r2SCAN+D4 gives triclinic F7IrXe in P1, triclinic a heat of formation of -1.30 eV per atom.
an optimally tuned hybrid with spin-orbit coupling gives rhombohedral NaScSe2 in R-3m, rhombohedral a theoretical bandgap of 2.65 eV.